Formula & Symmetry & Theory & Result \\
\hline
tetragonal Li4OCl2 & I4/mmm & HSE06 & computed band gap 6.69 eV \\
triclinic C18H14N4O2 & P-1 & r2SCAN+rVV10 & distance between the nearest hydrogen and nitrogen atoms 1.03 Å; distance between the nearest carbon and hydrogen atoms 1.08 Å; distance between the nearest carbon and oxygen atoms 1.23 Å; distance between the nearest carbon and nitrogen atoms 1.34 Å; C–C nearest-neighbor distance 1.39 Å \\